Calculated properties

Sr$_{2}$IrRhZn$_{4}$ (space group No. 38) / r²SCAN / longest distance from Ir to its first shell of neighbours 2.552 Å
Ca$_{2}$Ir$_{2}$Al (space group No. 71), uniaxially strained by +1.5% along [001] / r²SCAN / longest distance from Ir to its first shell of neighbours 2.599 Å / mean transverse strain -0.266 %
Co$_{3}$Ir$_{2}$Si$_{5}$ (space group No. 12), uniaxially strained by -0.8% along [100] / r²SCAN / longest distance from Ir to its first shell of neighbours 2.822 Å / mean transverse strain 0.329 %
W4Ir2PtAg (space group Pmm2), +0.5% biaxial strain in the (001) plane / r²SCAN / longest distance from Ir to its first shell of neighbours 2.848 Å / strain normal to the (001) plane -0.357 %
ZrMnIr (space group No. 74), +0.75% (001) biaxial strain / GGA-PBEsol / longest distance from Ir to its first shell of neighbours 3.012 Å / strain normal to the (001) plane -0.662 %
NiIr$_{5}$ (space group No. 65), +1% (001) biaxial strain / r²SCAN / longest distance from Ir to its first shell of neighbours 2.781 Å / strain normal to the (001) plane -0.976 %
Ti6Co5Ir (space group Immm), -2% uniaxial strain along [010] / GGA-PBEsol / longest distance from Ir to its first shell of neighbours 2.971 Å / mean transverse strain 0.710 %
Sc3Mn2IrSnGe2 (space group Amm2), +1.5% uniaxial strain along [010] / GGA-PBEsol / longest distance from Ir to its first shell of neighbours 2.810 Å / mean transverse strain -0.377 %
IrB2 (space group Pmmn), at 5 GPa / r²SCAN / longest distance from Ir to its first shell of neighbours 2.246 Å / change in volume -1.687 %
IrNiPd4 (space group Amm2), +0.75% biaxial strain in the (001) plane / GGA-PBEsol / longest distance from Ir to its first shell of neighbours 2.761 Å / strain normal to the (001) plane -0.703 %
IrPtRh$_{4}$Ni$_{2}$Al$_{8}$ (space group No. 44), uniaxially strained by -3% along [001] / r²SCAN / longest distance from Ir to its first shell of neighbours 3.092 Å / mean transverse strain 1.669 %
Ir$_{2}$Co$_{3}$PtAl$_{2}$ (space group No. 47), +1% (001) biaxial strain / r²SCAN / longest distance from Ir to its first shell of neighbours 2.736 Å / strain normal to the (001) plane -1.212 %